DFT results

the reaction SiI2N(C(CH3)(NCH(CH3)2))(CH(CH3)2)* → SiIN(C(CH3)(NCH(CH3)2))(CH(CH3)2)* + I* on Si-terminated CoSi2(111) by rev-vdW-DF2 => Si-I separation at the saddle point for the dissociating bond 3.09 angstrom, modulus of the imaginary harmonic frequency of the transition structure on a rigid slab 34 cm^-1, net charge on the adsorbate at the saddle point (Bader partitioning) -0.37 e, zero-point vibrational energy correction to the forward reaction barrier -0.02 eV